r2SCAN, against HSE06's band edges run on Zr2TiO6 (space group No. 136), Mn_Zr center finished: defect's donor level, below the conduction-band bottom = 3.59 eV, defect's acceptor level, above the valence-band top = 2.10 eV, defect's deepest level, from the nearer band edge = 2.09 eV
r2SCAN+rVV10, against HSE06's band edges run on AuO (space group No. 12), F_i center finished: defect's donor level, below the conduction-band bottom = 0.16 eV, defect's acceptor level, above the valence-band top = 0.67 eV, defect's deepest level, from the nearer band edge = 0.16 eV
r2SCAN, against HSE06's band edges run on orthorhombic perovskite lanthanum gallium oxide, C_i center finished: defect's donor level, below the conduction-band bottom = 2.15 eV, defect's acceptor level, above the valence-band top = 3.26 eV, defect's deepest level, from the nearer band edge = 2.65 eV
r2SCAN, against HSE06's band edges run on CeNBr (space group No. 129), S_i center (remark: relaxed again to a c axis 13% longer than its try's) finished: defect's donor level, below the conduction-band bottom = 1.48 eV
r2SCAN, against HSE06's band edges run on Ti2ON2 (space group No. 1), Pd_Ti center finished: defect's donor level, below the conduction-band bottom = 0.86 eV, defect's acceptor level, above the valence-band top = 1.51 eV, defect's deepest level, from the nearer band edge = 0.86 eV
r2SCAN, against HSE06's band edges run on Sc2TiO5 (space group No. 36), Cu_Ti center finished: defect's donor level, below the conduction-band bottom = 4.28 eV, defect's acceptor level, above the valence-band top = 1.41 eV, defect's deepest level, from the nearer band edge = 2.41 eV
r2SCAN+rVV10, against HSE06's band edges run on In2TeSe4 (space group No. 87), C_Se center finished: defect's donor level, below the conduction-band bottom = 1.54 eV, defect's acceptor level, above the valence-band top = 1.02 eV, defect's deepest level, from the nearer band edge = 1.02 eV
r2SCAN, against HSE06's band edges run on Hf3O3N2 (space group Cmcm), N vacancy finished: defect's donor level, below the conduction-band bottom = 0.71 eV, defect's acceptor level, above the valence-band top = 3.95 eV, defect's deepest level, from the nearer band edge = 2.03 eV